DFT results

A neutral Ir vacancy (V_{Ir}) (site 2 of 3) in W2Ru3Ir3 (space group Pm, no. 6) (32-atom supercell) was studied in DFT-HSE06, where its density of states within about 0.4 eV of the Fermi level equals 0.400 states/eV per atom.
Cl substituting for S (Cl_{S}) (next to 3 Hf) in HfSn2S2Se4 (space group P3m1, no. 156) (on 1 of 8 sublattice sites) was studied in r²SCAN+D3(BJ), where its substitution energy equals 0.12 eV.
Within WC, Nb2Ta3Al (space group R-3m, no. 166) (remark: doubtful: it includes the strain energy of another functional's geometry) is found to have a formation energy of 0.07 eV/atom.
Within DFT (LDA), a thin (110)-oriented layer of MoP (thickness ~8 Å, As replacing the outermost P atoms) is found to have a work function of 4.72 eV.
P substituting for Se (P_{Se}) in Th3P4-type La3Se4 (6.25% P doping) was studied in DFT-HSE06, where its density of states within about 0.4 eV of the Fermi level equals 0.450 states/eV per atom.
Bi substituting for Pb (site 2 of 3) in PbCdS2 (space group Cm) (16.7% Bi) was studied in rev-vdW-DF2, where its computed widest gap near the Fermi level equals 0.818 eV and its computed gap between filled and empty levels equals 0.000 eV.
Within BEEF-vdW, ScCuIn (space group P6_3/mmc, no. 194) (remark: doubtful: it includes the strain energy of another functional's geometry) is found to have a formation energy of -0.28 eV/atom.
A neutral Ca vacancy (V_{Ca}) (9-fold site) in Ca5Bi3O12 (space group P-62m, no. 189) (40-atom supercell) was studied in DFT-HSE06, where its density of states within about 0.4 eV of the Fermi level equals 0.000 states/eV per atom.
Within DFT-r2SCAN, P substituting for Se (P_{Se}) (site 2 of 2) in Pb7S4Se3 (space group C2/m, no. 12) (on 1 of 9 sublattice sites) is found to have a substitution energy of 2.03 eV.
ScAg2InO4 (space group P-3m1, no. 164) was studied in SevenNet-0 (machine-learned potential), where its formation energy equals -1.70 eV/atom.
The (100) facet of NaBeP (space group P4/nmm, no. 129) (slab thickness = 9.4 Å) was studied in WC (remark: doubtful: it includes the strain energy of another functional's geometry), where its surface energy equals 0.63 J/m2.
Within mBEEF, a neutral Ir-on-Sn antisite (site 2 of 3) in Sr2Ir3AgSn4 (space group P-4m2) (30-atom cell) is found to have a density of states within about 0.4 eV of the Fermi level of 0.643 states/eV per atom.
A neutral Ba vacancy (V_{Ba}) (next to 2 Cu and 10 Ge) in Ba2CuGe3 (space group Fmmm, no. 69) (24-atom supercell) was studied in DFT (LDA), where its density of states within about 0.4 eV of the Fermi level equals 0.440 states/eV per atom.
Zn substituting for Ga (Zn_{Ga}) (4-fold site) in Sr2Au4Ga3Ge (space group C222, no. 21) (on 1 of 9 sublattice sites) was studied in DFT-PBEsol (remark: doubtful: it relaxed to a cell whose proportions differ from the given one's by over 8%), where its substitution energy equals 0.20 eV.
Within DFT (LDA), the (11-20) facet of CaLa2ZrO6 (space group R-3, no. 148) (slab thickness = 11.9 Å) is found to have an ionization potential of 5.64 eV.
Cl substituting for Se (next to 3 Cd and 1 Ga) in AgCd2GaS2Se2 (space group Cm) (1 in 8) was studied in DFT-r2SCAN, where its substitution energy equals 0.07 eV.
Within r²SCAN+SOC, the (110) facet of LaAuIn (space group Pnma, no. 62) (slab thickness = 8.1 Å) is found to have a work function of 3.30 eV.
Hg substituting for Al (Hg_{Al}) in MnAl (space group P4/mmm, no. 123) (on 1 of 16 sublattice sites) was studied in DFT-PBEsol, where its density of states within about 0.4 eV of the Fermi level equals 0.600 states/eV per atom, its spin polarisation near the Fermi level equals -38.76 %, its net spin moment of the cell equals 36.82 μB and its largest spin moment on one atom equals 2.362 μB.
Within DFT-PBEsol, the (010) surface of Ag5SnSe6 (space group C2/m) (5.8 Å film) is found to have a density of states within about 0.2 eV of the Fermi level of 0.550 states/eV per atom.
Within r²SCAN+D3(BJ)-ATM, the (0001) facet of Pt2Cu (space group P6_3/mmc, no. 194) (slab thickness = 13.2 Å) is found to have a surface energy of 1.35 J/m2.
The (001) facet of SiSn (space group Fmmm, no. 69) (slab thickness 21.9 Å, H-passivated) was studied in rev-vdW-DF2, where its density of states within about 0.2 eV of the Fermi level equals 0.053 states/eV per atom.
Nb2Al (space group I4/mcm, no. 140) was studied in DFT-PBEsol, where its density of states within about 0.4 eV of the Fermi level equals 0.725 states/eV per atom.
V5O12 (space group P1, no. 1) was studied in r²SCAN+rVV10, where its largest spin moment on one atom equals 0.673 μB.
The (100) facet of WRhNi6 (space group I4/mmm, no. 139) (slab thickness = 7.3 Å) was studied in HISS, where its magnetic moment equals 0.51 μB/atom.